Task: estimate the PET-OMAD-S (machine-learned potential) result for Ba₂AuSi (R3m).
Answer: lowest optical phonon frequency at Γ (imaginary shown as negative) 57.70 cm^-1